When substitutional P on Si site 3 of plane 3, with 4 Si nearest neighbors, in sample 2 of an amorphous Co0.50Si0.50 contact to Si is calculated with PET-MAD (a learned potential, unrelaxed), the segregation energy from the bulk is -0.0939 eV.
We ran HSE06 on the Si diffusion step along the Si(I)-O-Si(IV) linkage at the Si(110)-SiO2 boundary strained by -0.1% (structure A, across 8, 135° Si-O-Si angle) and found that its formation energy relative to the atom in crystalline Si is 2.75 eV, its energy change in the hop is 1.34 eV and its migration barrier is 1.94 eV.
When Al substituting for Si on the film side of the interface between Si and amorphous Ti0.50Si0.50 (sample 1, site 5, coordinated by 5 Ti and 3 Si) is calculated with r2SCAN, the volume added by the dopant is 1.49 Å³, the energy left once the dopant is taken out is 0.00057 eV and the volume change left once the dopant is taken out, in size is 0.17 Å³.
We ran r2SCAN (VASP) on oxygen on a monolayer of Tc on Au on Pd(111) at +4% strain and found that its O adsorption energy at 1/4 ML is -4.25 eV, its O adsorption energy from 1/4 to 1/2 ML is -4.26 eV and its O adsorption energy from 1/2 to 1 ML is -3.49 eV.
When O on Re(0001) under -2% strain is calculated with the mean of r2SCAN and BEEF-vdW, the O adsorption energy at 1/4 ML is -3.41 eV, the O adsorption energy from 1/4 to 1/2 ML is -3.29 eV, the change in work function at 1/4 ML is 0.10 eV, the upright O vibration at 1/4 ML is 559 cm⁻¹ and the energy of swapping the top two layers under oxygen is 0.00 eV/atom.
We ran PET-MAD (a learned potential) on a Σ3 twist (110) grain boundary in Mo with O in hole 1 and O in hole 2 and its tight atom taken out, in a 3-fold cell and found that its segregation energy per defect is -1.42 eV, its boundary energy is 0.274 J/m² and its excess volume is 0.374 Å.
We ran r2SCAN (VASP, relaxed, spin orbit: False) on substitutional In on Si site 2 of plane 3, with 4 Si nearest neighbors, in sample 4 of an amorphous Ni0.50Si0.50 contact to Si and found that its segregation energy from the bulk is -0.414 eV, its shift of the electron barrier is 0.147 eV and its volume added by the dopant is 5.72 Å³.
When a Σ17(410) grain boundary in Cu with O for its roomy atom is calculated with r2SCAN, the segregation energy per defect is -0.951 eV, the boundary energy is 0.402 J/m², the excess volume is 0.924 Å and the specific resistance is 0.8262 fΩ m².
We ran r2SCAN (VASP, relaxed, arrangements: 3, spin orbit: False, test path: True) on Ga migration along Ge–O–Si⁴⁺ (Ge on a Si³⁺ site) at the Si(110)/SiO2 interface in charge state +1 under -1.2% strain (model A, across bridge 1, Si–O–Si angle 125°) and found that its energy change in the hop is 1.14 eV and its migration barrier is 1.62 eV.
We ran PET-MAD (a learned potential) on the O–Si⁴⁺–O migration pathway of K around site 1 at the SiO2/Si(111) interface (model A, Si–O–Si = 117° and 117°, strain ε = -2.4%) and found that its formation energy relative to the atom in crystalline Si is -7.53 eV and its energy change in the hop is 4.94 eV.
We ran OrbMol (a learned potential, on PBE0 structures) on the insertion C(OH)2 + FH2Si–PH2 → FH2Si–C(OH)2–PH2 and found that its binding energy of the complex is 22.06 kJ/mol, its insertion barrier is 33.27 kJ/mol and its reaction energy is -109.56 kJ/mol.
We ran r2SCAN (VASP) on O2 on (0001)-oriented ruthenium with an oxygen adlayer of 1/2 monolayer and found that its O2 dissociation barrier is 0.00 eV, its O2 dissociative adsorption energy is -3.70 eV and its work function before O2 arrives is 5.82 eV.
When O adsorbed on monolayer Pt on Au(111) under +2% strain is calculated with r2SCAN (our DFT code), the O adsorption energy at 1/4 ML is -2.04 eV, the O adsorption energy from 1/4 to 1/2 ML is -1.36 eV, the O adsorption energy from 1/2 to 1 ML is 0.155 eV, the change in work function at 1/4 ML is -0.03 eV and the upright O vibration at 1/4 ML is 382 cm⁻¹.
When O2 on Co(0001), with oxygen at 3/8 ML, away from the pair is calculated with PET-MAD (a learned potential), the O2 dissociation barrier is 0.00 eV and the O2 dissociative adsorption energy is -5.79 eV.
When the insertion reaction SiH(OH) + H3Si–F → H3Si–SiH(OH)–F is calculated with r2SCAN (PySCF), the binding energy of the complex is 13.18 kJ/mol, the insertion barrier is 4.46 kJ/mol and the reaction energy is -212.05 kJ/mol.
When the C-doped W Σ3(111) grain boundary (interstitial site 1) is calculated with r2SCAN, the segregation energy per defect is -2.68 eV, the boundary energy is 0.15 J/m², the excess volume is 0.428 Å and the specific resistance is 1.865 fΩ m².
When the oxygen left on a one-atom-thick platinum overlayer on the (111) face of iridium by an exposure of 30 L to O2 at 400 K is calculated with the mean of r2SCAN and BEEF-vdW, the adsorption energy of the last O atoms is -0.636 eV and the mean O adsorption energy is -0.567 eV.
We ran OrbMol (a learned potential, on PBE0 structures) on the insertion of AlBr into H3Si-SH and found that its binding energy of the complex is 21.36 kJ/mol, its insertion barrier is 84.95 kJ/mol and its reaction energy is -116.88 kJ/mol.
We ran OrbMol (a learned potential, on PBE0 structures) on the insertion of Ge(NH2)(CH3) into H3C-SiH3 and found that its insertion barrier is 131.66 kJ/mol and its reaction energy is -74.14 kJ/mol.
We ran PET-MAD (a learned potential) on the O-covered Mo–Tc–Mo(110) surface under a strain of -4.5% and found that its O adsorption energy at 1/4 ML is -5.08 eV, its O adsorption energy from 1/4 to 1/2 ML is -4.67 eV, its O adsorption energy from 1/2 to 1 ML is -4.12 eV and its upright O vibration at 1/4 ML is 522 cm⁻¹.
When a (10-12) ruthenium grain boundary decorated with sulfur in interstice 1 and carbon in interstice 3 is calculated with PET-MAD (a learned potential, grain ang: 16, relaxed ang: 12), the segregation energy per defect is -0.651 eV and the excess volume is 1.00 Å.
When the C diffusion step along O-Si⁴⁺-O (site 13, θ(Si-O-Si) = 120°, 151°) in an amorphous SiO2 network with a V_O defect is calculated with PET-MAD (a learned potential), the energy change in the hop is -0.727 eV and the migration barrier is 1.33 eV.
When a Σ27(115) cobalt grain boundary with hydrogen segregated to interstitial positions 1 and 3 and silicon to the tight substitutional position is calculated with r2SCAN (VASP), the segregation energy per defect is -0.199 eV and the boundary energy is 0.559 J/m².
We ran r2SCAN (our DFT code, on a learned potential's structure, coarse mesh) on a Σ9(114) grain boundary in W with Si in hole 1 and C in hole 3 and found that its segregation energy per defect is -1.57 eV and its boundary energy is 0.273 J/m².
When O on Pd(111) under +3.6% strain is calculated with PET-MAD (a learned potential), the O adsorption energy at 1/4 ML is -2.42 eV, the O adsorption energy from 1/4 to 1/2 ML is -1.86 eV, the O adsorption energy from 1/2 to 1 ML is -0.603 eV and the upright O vibration at 1/4 ML is 418 cm⁻¹.
We ran r2SCAN (CP2K, relaxed) on Be hopping along Si³⁺-O-Si³⁺ at a Si(111)/SiO2 interface, model E (across 1: Si-O-Si 114°) at -1.5% strain and found that its formation energy relative to the atom in crystalline Si is -0.26 eV and its migration barrier is 1.07 eV.
We ran a tunnelling model on HSE06 + SOC on S for Ge in the film (site 8, with 9 Ti as neighbours) at a contact of amorphous Ti0.62(Si,Ge)0.38 on Si0.5Ge0.5, sample 3 and found that its log10 of the contact resistivity in Ω cm² is -8.78.
We ran PET-MAD (a learned potential, grain ang: 18, relaxed ang: 14) on the Cu Σ3(111) grain boundary with S substituted at the loose site and a vacancy at the tight site (7× supercell) and found that its segregation energy per defect is -0.231 eV, its boundary energy is 0.318 J/m² and its excess volume is 0.569 Å.
When H hopping along O-Si⁴⁺-O at a Si(001)/SiO2 interface, model B (around 30: Si-O-Si 153° and 157°) is calculated with HSE06 (VASP, on relaxed structures), the energy change in the hop is -0.0179 eV and the migration barrier is 1.20 eV.
We ran r2SCAN (our DFT code, grain ang: 14, mesh ang: 32, relaxed ang: 10) on the Σ19(331) GB of Co decorated with F in interstice 1 and found that its segregation energy per defect is -2.39 eV and its boundary energy is -1.48 J/m².
We ran r2SCAN (VASP, on a learned potential's structure, coarse mesh) on a (10-13) grain boundary in Ru with S in hole 1 and S for its roomy atom and found that its segregation energy per defect is -1.50 eV and its boundary energy is -1.27 J/m².
When Ir Σ11(113) GB + H_i (site 2) + Si_Ir (loose site) is calculated with r2SCAN, the segregation energy per defect is -0.608 eV, the boundary energy is -0.987 J/m² and the excess volume is 1.52 Å.